With DFT (PBEsol), we obtain for the band of the rock of CH3 bonded to N (the 2nd highest in wavenumber of 3 such; 3 modes per cell) at the reacting site after the step Mg-O-H* + Hf(NMe2)4 → Mg-O-Hf(NMe2)3* + HNMe2 (earlier: MgCp2 binds at O-H and loses Cp as CpH, then H2O replaces the grafted group's Cp with OH, releasing CpH) on α-cristobalite SiO2(101) with 4.9 single silanols per nm² (1.6 nm² cell) (remark: not checked against measurements; the product may have lower forms) an IR intensity per cell from the dynamic dipole normal to the surface of 3.9 km/mol.

Calculations on the band of the symmetric Ti-F stretch of F bonded to two Ti (mixed with the motion of the slab's own bonds; 6 modes per cell) on fluorinated rutile TiO2(110), with 5.2 terminal F and 5.2 bridging F per nm² (slab model with a cell area of 1.1 nm²) with rev-vdW-DF2 (remark: not checked against measurements; one of several forms of this termination; less sure, as it couples to atoms that were held) yield an IR intensity per cell from the dynamic dipole normal to the surface of 61 km/mol.

With DFT (PBEsol), we obtain for the band of the O-H stretch of hydrogen-bonded OH bonded to two Hf (one mode per cell) at the reacting site before the step O-H* + InMe3 → O-InMe2* + CH4 on hydroxylated (-111) surface of monoclinic HfO2 with 2.3 terminal OH/nm² and 2.3 bridging OH/nm² (slab model with a cell area of 1.3 nm²) (remark: not checked against measurements) an IR intensity per cell from the dynamic dipole normal to the surface of 47 km/mol.

With DFT (PBEsol), we obtain for the band of the symmetric Ge-H stretch of GeH2 bonded to two Ge (one mode per cell) at the reacting site after the step Ge2H6(g) → Ge2H5* + H* (at the two atoms of one dimer (bare Ge and bare Ge)) on bare silicon (001) surface with a 2×1 reconstruction (slab model with a cell area of 2.4 nm²) (remark: not checked against measurements; the product may have lower forms) an IR intensity per cell from the dynamic dipole normal to the surface of 21 km/mol.

With rev-vdW-DF2, we obtain for the band of the umbrella of CH3 bonded to N (mixed with the antisymmetric deformation of CH3 bonded to N; 6 modes per cell) at the reacting site after the step O-H* + Hf(NMe2)4 → O-Hf(NMe2)3* + HNMe2 on β-Si3N4(0001) with 6.0 OH and 6.0 NH per nm² (1.5 nm² cell) (remark: not checked against measurements; the product may have lower forms) an IR intensity per cell from the dynamic dipole normal to the surface of 2.8 km/mol.

With DFT (PBEsol), we obtain for the band of the antisymmetric deformation of CH3 bonded to N (mixed with the umbrella of CH3 bonded to N; 8 modes per cell) at the reacting site after the step SiMe2(NMe2)2 → SiMe2(NMe2)* + NMe2* on adsorbate-free α-Al2O3(0001) (slab model with a cell area of 1.4 nm²) (remark: not checked against measurements; other bonds also changed, which the equation doesn't show; the product may have lower forms) an IR intensity per cell from the dynamic dipole normal to the surface of 24 km/mol.

With r2SCAN+rVV10, we obtain for the band of the up-and-down vibration of H bonded to three Cu (one mode per cell) at the reacting site after the step aniline → NHPh* + H* (aniline dissociates at a bond to H) on bare Cu(111) (0.9 nm² cell) (remark: not checked against measurements; the product may have lower forms) an IR intensity per cell from the dynamic dipole normal to the surface of 1.2 km/mol.

Calculations on the band of the bend of CH bonded to two C and two Ta (mixed with the C-C stretch of CH bonded to two C and two Ta; the 3rd highest in wavenumber of 9 such; one mode per cell) at the reacting site after the step RuCp2 → Ru(C5H5)* + C5H5* on bare Ta(110) (1.2 nm² cell) with rev-vdW-DF2 (remark: not checked against measurements; the product may have lower forms) yield an IR intensity per cell from the dynamic dipole normal to the surface of 0.2 km/mol.

With DFT (PBEsol), we obtain for the band of the in-plane vibration of H bonded to three Mo (the lower in wavenumber of 2 such; one mode per cell) at the reacting site after the step H2S → SH* + H* (H2S dissociates at a bond to H) on Mo(110)-(2×1)-O surface, 0.5 ML O in threefold hollows (slab model with a cell area of 1.1 nm²) (remark: not checked against measurements; the product may have lower forms) an IR intensity per cell from the dynamic dipole normal to the surface of 0.1 km/mol.

Calculations on the band of the rock of CH3 bonded to C (mixed with the twist of CH2 bonded to C and Zn; the highest in wavenumber of 4 such; one mode per cell) at the reacting site after the step ZnEt2 → ZnEt* + Et* on clean Ru(0001) (slab model with a cell area of 1.0 nm²) with DFT (PBEsol) (remark: not checked against measurements; the product may have lower forms) yield an IR intensity per cell from the dynamic dipole normal to the surface of 0.0 km/mol.

With rev-vdW-DF2, we obtain for the band of the antisymmetric C-H stretch of CH3 bonded to Ir (2 modes per cell) at the reacting site after the step SiMe3* → SiMe2* + Me* (earlier: SiMe3(NMe2) dissociates at its bond to NMe2) on clean Ir(111) (slab model with a cell area of 1.0 nm²) (remark: not checked against measurements; the product may have lower forms) an IR intensity per cell from the dynamic dipole normal to the surface of 0.3 km/mol.

With r2SCAN+rVV10, we obtain for the band of the umbrella of CH3 bonded to three Rh (one mode per cell) at the reacting site after the step InMe3 → InMe2* + Me* on clean Rh(111) (slab model with a cell area of 1.0 nm²) (remark: not checked against measurements; the product may have lower forms) an IR intensity per cell from the dynamic dipole normal to the surface of 7.1 km/mol.

Calculations on the band of the antisymmetric C-H stretch of CH3 bonded to N (4 modes per cell) at the reacting site after the step SiMe3(NMe2) → SiMe3* + NMe2* on clean Ag(111) (slab model with a cell area of 1.2 nm²) with r2SCAN+rVV10 (remark: not checked against measurements; the product may have lower forms) yield an IR intensity per cell from the dynamic dipole normal to the surface of 27 km/mol.

Calculations on the band of the bend of NH bonded to three Al (the 2nd highest in wavenumber of 4 such; one mode per cell) at the reacting site after the step N-H* + HfCl4 → N-HfCl3* + HCl on AlN(10-10), with one NH2 on each top Al and one H on each top N (0.9 nm² cell) with HSE06-D3(BJ) (remark: not checked against measurements; this method's intensities are noisy here, and weak ones by twofold or more; the product may have lower forms) yield an IR intensity per cell from the dynamic dipole normal to the surface of 8.3 km/mol.

Calculations on the band of the antisymmetric N-C stretch of CH2 bonded to C and N (mixed with the rock of CH3 bonded to C; one mode per cell) at the reacting site before the step O-H* + O-SiH2(NEt2)* → (O)2SiH2* + HNEt2 (earlier: SiH2(NEt2)2 binds at O-H and loses NEt2 as HNEt2) on amorphous InGaZnO4 with a surface OH density of 6.9 nm⁻² (slab model with a cell area of 1.2 nm²) with r2SCAN+rVV10 (remark: not checked against measurements; one small patch, and a learned potential made the glass) yield an IR intensity per cell from the dynamic dipole normal to the surface of 15 km/mol.